[PBEsol ΔSCF on r2SCAN+rVV10 geometries] pristine NiSi(010) in the Pnma setting with b as the smallest lattice parameter, Sn atom (in C6H18N3Sn; bonded to 3 N, and to Ni of the surface) of reacted Sn(NMe2)4 (split into C6H18N3Sn (on Ni and Si) and C2H6N (on Si)), adsorbate coverage of 0.44 per nm² (remark: its lab check passed, but had no case like this; the thin slab distorts; the surface is metastable, as it has a lower form; its calibration, in a metal, may not carry over; other products may be lower): core-level Sn 3d5/2 binding energy (from the Fermi level, calibrated to one measured line) = 485.94 eV
[HSE06 ΔSCF on r2SCAN+rVV10 geometries] clean (100)-oriented MgO surface, Sn atom (bonded to 4 N, and to O of the surface) of intact adsorbed Sn(NMe2)4, adsorbate coverage of 0.71 per nm² (remark: its lab check passed, but had no case like this; its calibration, in a metal, may not carry over): core-level Sn 3d5/2 binding energy (from the vacuum level of the adsorbate-free surface, calibrated to one measured line) = 491.08 eV